Calculated properties

Compound; Symmetry; Case; Functional; Remark; Largest displacement magnitude among host-lattice atoms [Å]
cubic BaCa3Pd intermetallic; Pm-3m; neutral B_{i} defect, supercell size: 40 atoms; r2SCAN; -; 0.228
tetragonal MgPt2Ni intermetallic; P4/mmm; neutral O_{i} defect, supercell size: 32 atoms; r2SCAN; -; 0.157
monoclinic Ag2In2SiSe6; Cc; neutral Va_{Se} defect (site 4 of 6), supercell size: 44 atoms; HSE06; -; 1.364
tetragonal lanthanum hydride (La2H5); I41/amd; neutral H_{i} defect, supercell size: 28 atoms; r2SCAN; -; 0.093
monoclinic zirconium iron silicide (ZrFe10Si2); C2/m; neutral N_{i} defect, supercell size: 26 atoms; r2SCAN; -; 0.372
trigonal W2Mo2S5Te3; P3m1; neutral O_{i} defect, supercell size: 48 atoms; r2SCAN+rVV10; doubtful: the cells may differ in a second way, such as a distortion that only some of them made, so their differences needn't come from the stated change; 1.585
triclinic CuTe2Se2; P-1; neutral H_{i} defect, supercell size: 30 atoms; PBEsol; -; 0.521
tetragonal MgLa9Sn2 intermetallic; P4/mmm; neutral La_{i} defect, supercell size: 24 atoms; r2SCAN; -; 0.372
trigonal niobium vanadium iodide (NbVI6); P-31m; neutral H_{i} defect, supercell size: 24 atoms; r2SCAN+D3(BJ); -; 0.016
monoclinic In2Ga2BAs5; Cm; neutral In_{i} defect, supercell size: 50 atoms; r2SCAN; -; 1.429
monoclinic AgCd3PS6; Cc; neutral Li_{i} defect, supercell size: 44 atoms; r2SCAN; -; 0.355
orthorhombic In4NP2As; Pmm2; neutral H_{i} defect, supercell size: 32 atoms; r2SCAN; -; 0.785
monoclinic In3AlP3Sb; Cm; neutral H_{i} defect, supercell size: 32 atoms; r2SCAN; -; 0.782
triclinic Sn3Ge5SeTe7; P1; neutral Te_{i} defect, supercell size: 32 atoms; PBEsol; -; 1.163
orthorhombic barium lanthanum oxide (BaLa2O4); Cmcm; neutral Ba_{i} defect, supercell size: 28 atoms; r2SCAN; -; 1.441
rhombohedral InAl2BP4; R3m; neutral O_{i} defect, supercell size: 32 atoms; r2SCAN; -; 0.412
tetragonal MgYSn2 intermetallic; I4/mmm; neutral Sn_{i} defect, supercell size: 36 atoms; r2SCAN; -; 1.376
tetragonal Mg12AuIn3 intermetallic; P4/mmm; neutral Ar_{i} defect, supercell size: 32 atoms; r2SCAN; -; 1.148
monoclinic magnesium silver fluoride (MgAgF4); P21/c; neutral O_{i} defect, supercell size: 24 atoms; PBEsol; -; 1.167
cubic palladium bismuth sulfide (Pd3Bi2S2); I213; neutral Pd_{i} defect, supercell size: 28 atoms; r2SCAN; -; 0.343
tetragonal molybdenum gallium oxide (MoGaO4); I41md; neutral H_{i} defect, supercell size: 36 atoms; r2SCAN; -; 0.229
MnGa2S2Se2; P1; neutral S interstitial, 35-atom cell; HSE06; -; 1.343
ZnN6; P1; neutral Ag interstitial, 28-atom cell; r2SCAN; -; 0.520
Hf4SnC2As; P-6m2; neutral Sn interstitial, 32-atom cell; r2SCAN; -; 0.965